Calculated properties

BeZnSeTe (No. 25), -3% biaxial (010) strain at constant perpendicular cell length by r²SCAN -> lowest optical phonon at the zone centre (negative if imaginary) 83.71 cm⁻¹, mean electronic relative permittivity 6.812, long-wavelength refractive index (mean over directions) 2.610
ScGeSbSe4 (No. 160) by rev-vdW-DF2 -> energy of formation -0.8 eV/atom
Sn2ZrPbO6 (P4mm) by r²SCAN -> mean electron mass 0.36 m_e
SrMgPd2Hg (No. 119) by PBEsol (remark: without LO-TO splitting) -> top optical phonon 220 cm-1
L12 PtNi3, sheared by +2.4% between the [110] and [001] axes by r²SCAN -> mean distance to the nearest neighbour 2.541 Å, shortest distance from Pt to its first shell of neighbours 2.541 Å, longest distance from Pt to its first shell of neighbours 2.584 Å
B8AsP3Sb4 (No. 5) by PET-OMAD-S (machine-learned potential) -> lowest optical phonon at the zone centre (negative if imaginary) 102.0 cm⁻¹
Ga4SiC4 (No. 186) by r²SCAN -> density 5.497 g/cm³, mean distance to the nearest neighbour 1.968 Å, lattice constant a 3.304 Å, lattice constant c 22.70 Å, mean distance from the Ga site to its first shell of neighbours 2.075 Å
TiZnBi (No. 139) by LDA -> calculated band gap 0.0 eV
Na2LaYS4 (No. 10) by HSE06 -> density 3.466 g/cm³, mean distance to the nearest neighbour 2.824 Å, lattice constant a 7.053 Å, lattice constant b 4.089 Å, lattice constant c 7.088 Å, β of the conventional cell 109.6 °
Sc5Ag4In (No. 123), +2.25% (001) biaxial strain by LDA -> density of states within about 0.2 eV of the Fermi level 0.960 states/eV per atom
MgAg2ZrSe4 (I-4), +2.4% biaxial strain in the (001) plane by r²SCAN -> hole mass (harmonic mean over directions) 1.098 m_e, energy relative to the unstrained cell 3.029 meV/atom, mean in-plane stress, positive in tension 0.733 GPa
La2Pt4InPb3 (No. 115) by TASK -> refractive index at 589 nm 2.528, refractive index at 193 nm 1.559, extinction coefficient at 193 nm 1.916